Calculated properties

When HfTiGaC (space group No. 164) is calculated with rev-vdW-DF2, the average DOS within approximately ±0.4 eV of the Fermi level is 0.369 states/eV per atom.

We ran LDA+SOC on Cs2KMoBr6 (space group Fm-3m) and found that its magnetic moment per atom is 0.3 μB per atom.

We ran r2SCAN+D3(BJ) on a sheet of TaNbCSe2 (space group P3m1) (3 layers) (remark: doubtful: the differences between the cells may be largely numerical noise or rounding) and found that its work function Φ is 5.1 eV.

We ran HSE on the Zn(Sn) defect in Zr5SnSb2 (space group No. 15) (sublattice concentration 1/4) and found that its substitution energy E_sub is 0.1 eV.

When the (11-20) surface plane of Ti3TaAl2C2 (space group No. 156) (6.1 Å slab) is calculated with HSE (remark: doubtful: it includes the strain energy of another functional's geometry), the surface formation energy is 2.8 J m-2.

When TiTa2W8 (space group No. 12) is calculated with r2SCAN+SOC, the formation energy from the elements is -0.1 eV/atom.

We ran GGA-PBEsol on a neutral Cl-on-Os antisite in OsTlCl6 (space group R-3m) (32-atom cell) and found that its net μ_spin per cell is 3 μ_B and its maximum local spin moment is 1.540 μ_B.

We ran GGA-PBEsol on the (100) surface plane of Pd5Zn2Si (space group No. 55) (8.1 Å slab) and found that its surface formation energy is 1.6 J m-2.

When HfGeSi2O8 (space group No. 35) is calculated with HSE, the length of lattice vector a is 6.111 angstrom, the lattice parameter b is 6.323 angstrom, the lattice parameter c is 5.771 angstrom, the density is 6.483 g/cm³, the average nearest-neighbour interatomic distance is 1.813 angstrom and the min. internuclear distance is 1.756 angstrom.

When the (110) surface plane of Co5InAl4 (space group No. 123) (6.0 Å slab) is calculated with DFT-LDA, the average DOS within approximately ±0.2 eV of the Fermi level is 1.019 states/eV per atom.

We ran r²SCAN on the Y(In) defect in thortveitite-type In2Ge2O7 (space group No. 12) (sublattice concentration 1/6) and found that its length of lattice vector a is 6.756 angstrom, its lattice parameter b is 8.816 angstrom, its lattice parameter c is 4.915 angstrom, its ⟨d⟩ from the doped site to its 6 NNs is 2.313 angstrom and its atomic volume change ΔΩ/Ω_0 is 0.440 %.

We ran DFT-LDA on CrRh8 (space group I4/mmm) and found that its average DOS within approximately ±0.4 eV of the Fermi level is 1.096 states/eV per atom.

When SrGeH6 (space group R-3m) is calculated with PBEsol+D3, the volume is 10 Å^3/atom.

When the Sn(Ga) defect (site 5 of 7) in Ga7AlSb8 (space group No. 8) (sublattice concentration 1/21) is calculated with r²SCAN, the length of lattice vector a is 7.581 angstrom, the lattice parameter b is 4.373 angstrom, the lattice parameter c is 28.48 angstrom, the ⟨d⟩ from the doped site to its 4 NNs is 2.840 angstrom and the atomic volume change ΔΩ/Ω_0 is 1.743 %.

We ran GGA-PBEsol on the O(Cl) defect (5-fold site) in FrCuCl3 (space group No. 15) (sublattice concentration 1/18) and found that its net μ_spin per cell is 4.999 μ_B and its maximum local spin moment is 0.507 μ_B.

When Al2O3 (space group No. 194) is calculated with HSE, the formation energy from the elements is -3.1 eV/atom. In experiments on Al2O3 (α, R-3c), the formation enthalpy is -400.4 kcal/mol (298.16 K).

When the (100) surface plane of MgCdZn3Te5 (space group No. 44) (8.8 Å slab) is calculated with MS0 (remark: doubtful: it includes the strain energy of another functional's geometry), the surface formation energy is 0.3 J m-2.

We ran rVV10 on the neutral S(Br) defect in AlSBr (space group No. 12) (periodic cell with 36 atoms) (remark: doubtful) and found that its net μ_spin per cell is 0.333 μ_B and its maximum local spin moment is 0.279 μ_B.

We ran r²SCAN on Ag2ZnSiO4 (space group No. 82) and found that its length of lattice vector a is 4.997 angstrom and its lattice parameter c is 8.292 angstrom.

When HfWO4 (space group C2/m) is calculated with HSE, the calculated electronic band gap is 0.5 eV.

When the neutral V(Cu) defect in Co4NiCu (space group No. 174) (periodic cell with 36 atoms) is calculated with GGA-PBEsol (remark: doubtful), the net μ_spin per cell is 43.01 μ_B.

We ran HSE on the neutral V(Pt) defect (site 1 of 2) in Y4RuPt3 (space group No. 123) (32-atom supercell, referenced to the pure elements) (remark: doubtful: it includes the strain energy of another functional's geometry) and found that its defect formation energy is 2.3 eV.

When InGa4Sb5 (space group No. 44) is calculated with HSE, the calculated electronic band gap is 0.5 eV.

When the (101) surface plane of BaMn2C2 (space group No. 139) (10.2 Å slab) is calculated with PBEsol+DMFT, the long-time d-shell moment in the paramagnet (maximum over sites) is 1.321 μ_B, the largest instantaneous d-shell magnetic moment is 2.252 μ_B and the quasiparticle mass enhancement is 2.030.

When the (010) surface plane of Sc2NiAs (space group No. 38) (5.5 Å slab) is calculated with GGA-PBEsol, the average DOS within approximately ±0.2 eV of the Fermi level is 1.229 states/eV per atom.

We ran r2SCAN+SOC on the (100) surface plane of In3Ga2Sb5 (space group No. 119) (4.5 Å slab) (remark: doubtful: it includes the strain energy of another functional's geometry) and found that its surface formation energy is 0.4 J m-2.

We ran r2SCAN+D3(BJ) on Ba2Ga3Ge (space group No. 191) and found that its average DOS within approximately ±0.4 eV of the Fermi level is 0.419 states/eV per atom.

We ran r2SCAN+rVV10 on the neutral V(Zr) defect in Hf3ZrN2 (space group No. 12) (periodic cell with 36 atoms) and found that its average DOS within approximately ±0.4 eV of the Fermi level is 0.599 states/eV per atom.

When V2NbTa2C5 (space group No. 139) is calculated with GGA-PBEsol, the formation energy from the elements is -0.6 eV/atom.

When the neutral H(i) defect in SrRh2SiAs (space group No. 107) (periodic cell with 25 atoms) is calculated with r2SCAN+SOC, the average DOS within approximately ±0.4 eV of the Fermi level is 0.504 states/eV per atom.

When the (010) surface plane of Fr2Tl3I5 (space group No. 12) (7.6 Å slab) is calculated with r²SCAN, the calculated smallest valence-to-conduction band gap at the same k-point is 3.044 eV.

We ran r²SCAN on Zr4Au4Al3Ga (space group No. 215) and found that its volume is 21 Å^3/atom.